Simulation summary

reduced-density amorphous InGaZnO4 (ρ = 5.24 g cm⁻³), Zn atom (bonded to 4 O; 2.47 Å from the defect) at interstitial H (charge +1; as a hydroxyl; nearest metals Zn at 2.5 Å, Zn at 2.6 Å, Zn at 2.6 Å, In at 2.7 Å and In at 3.2 Å); r2SCAN meta-GGA (remark: not checked against measurements; a learned potential made the glass; includes a lasting rearrangement of the glass; without the cell's charged background, about 0.2 eV higher per unit of positive charge; with the core hole its sign may differ); ΔEB(Zn 1s, initial state) with respect to the pristine-film Zn average: -0.42 eV; initial-state contribution to the Zn 1s binding energy shift, referenced to the same atom with no defect present: 0.00 eV
amorphous In-Ga-Zn-O (In:Ga:Zn = 1:1:4), Zn atom (bonded to 4 O and 1 H; to 5 O without the defect; 2.21 Å from the defect) at an O vacancy holding two H (charge 0; as two H on metals; the missing O was bonded to 2 Ga and 1 Zn; nearest metals Zn at 1.9 Å, Ga at 1.9 Å, Ga at 2.1 Å, Ga at 3.0 Å and Ga at 3.1 Å); r2SCAN meta-GGA (remark: not checked against measurements; a learned potential made the glass; includes a lasting rearrangement of the glass; with the core hole its sign may differ); ΔEB(Zn 1s, initial state) with respect to the pristine-film Zn average: 0.28 eV; initial-state contribution to the Zn 1s binding energy shift, referenced to the same atom with no defect present: 0.18 eV
amorphous In-Ga-Zn-O (In:Ga:Zn = 1:1:2), Zn atom (bonded to 4 O; 3.30 Å from the defect) at interstitial H (charge +1; as a hydroxyl; nearest metals In at 2.5 Å, Zn at 2.5 Å, Zn at 2.5 Å, Ga at 2.9 Å and In at 3.2 Å); r2SCAN meta-GGA (remark: not checked against measurements; a learned potential made the glass; without the cell's charged background, about 0.2 eV higher per unit of positive charge; with the core hole its sign may differ); ΔEB(Zn 1s, initial state) with respect to the pristine-film Zn average: 0.50 eV; initial-state contribution to the Zn 1s binding energy shift, referenced to the same atom with no defect present: 0.11 eV
amorphous Ga-Zn oxide (Ga:Zn = 1:5), Zn atom (bonded to 4 O; 2.50 Å from the defect) at interstitial H (charge -1; as a hydroxyl; nearest metals Ga at 2.4 Å, Zn at 2.5 Å, Zn at 2.5 Å, Zn at 2.6 Å and Zn at 3.0 Å); r2SCAN meta-GGA (remark: not checked against measurements; a learned potential made the glass; it may ionize in a larger cell; metals trap two of the electrons, and in HSE06 such forms are almost never as stable as charge +1; includes a lasting rearrangement of the glass; without the cell's charged background, about 0.2 eV higher per unit of positive charge; with the core hole its sign may differ); ΔEB(Zn 1s, initial state) with respect to the pristine-film Zn average: -0.51 eV; initial-state contribution to the Zn 1s binding energy shift, referenced to the same atom with no defect present: -0.23 eV
amorphous In-Zn oxide (In:Zn = 1:1), Zn atom (bonded to 4 O; 2.49 Å from the defect) at interstitial H (charge -1; as a hydroxyl; nearest metals Zn at 2.4 Å, Zn at 2.4 Å, Zn at 2.5 Å, In at 2.7 Å and In at 3.0 Å); r2SCAN meta-GGA (remark: not checked against measurements; a learned potential made the glass; it may ionize in a larger cell; metals trap two of the electrons, and in HSE06 such forms are almost never as stable as charge +1; without the cell's charged background, about 0.2 eV higher per unit of positive charge; with the core hole its sign may differ); ΔEB(Zn 1s, initial state) with respect to the pristine-film Zn average: -0.41 eV; initial-state contribution to the Zn 1s binding energy shift, referenced to the same atom with no defect present: 0.09 eV
amorphous In-Ga-Zn-O (In:Ga:Zn = 2:2:1), Zn atom (bonded to 4 O; 2.60 Å from the defect) at interstitial H (charge +1; as a hydroxyl; nearest metals Zn at 2.3 Å, In at 2.5 Å, Zn at 2.6 Å, In at 2.6 Å and In at 2.8 Å); r2SCAN meta-GGA (remark: not checked against measurements; a learned potential made the glass; without the cell's charged background, about 0.2 eV higher per unit of positive charge; with the core hole its sign may differ); ΔEB(Zn 1s, initial state) with respect to the pristine-film Zn average: 0.04 eV; initial-state contribution to the Zn 1s binding energy shift, referenced to the same atom with no defect present: -0.03 eV
amorphous In-Ga-Zn-O (In:Ga:Zn = 2:1:1), Zn atom (bonded to 4 O; 3.90 Å from the defect) at an O vacancy holding two H (charge +2; as one H on metal and a hydroxyl; the missing O was bonded to 1 In, 1 Ga and 2 Zn; nearest metals In at 1.8 Å, Zn at 2.0 Å, Zn at 2.2 Å, Ga at 2.4 Å and Zn at 3.6 Å); r2SCAN meta-GGA (remark: not checked against measurements; a learned potential made the glass; without the cell's charged background, about 0.2 eV higher per unit of positive charge; with the core hole its sign may differ); ΔEB(Zn 1s, initial state) with respect to the pristine-film Zn average: 0.42 eV; initial-state contribution to the Zn 1s binding energy shift, referenced to the same atom with no defect present: 0.27 eV
amorphous In-Ga-Zn oxide (In:Ga:Zn = 2:1:2), Zn atom (bonded to 4 O; 2.49 Å from the defect) at an O vacancy holding two H (charge 0; as two H on metals; the missing O was bonded to 3 In and 1 Ga; nearest metals Ga at 1.9 Å, In at 2.3 Å, In at 2.6 Å, In at 2.6 Å and Ga at 3.3 Å); r2SCAN meta-GGA (remark: not checked against measurements; a learned potential made the glass; with the core hole its sign may differ); ΔEB(Zn 1s, initial state) with respect to the pristine-film Zn average: 0.17 eV; initial-state contribution to the Zn 1s binding energy shift, referenced to the same atom with no defect present: 0.06 eV